First-principles data

C vacancy in T2-MgAl2C2 (P-3m1) was studied in r2SCAN with HSE06 band edges, where its PL band width W(300 K) for hole capture by the +1 state equals 0.43 eV.
Within r2SCAN+rVV10, the (0001) surface of Gd2(C3H2O6)3·6H2O (R32) (ending in 3 H over 3 H, 3 O and Gd) is found to have a surface energy γ of 0.37 J/m².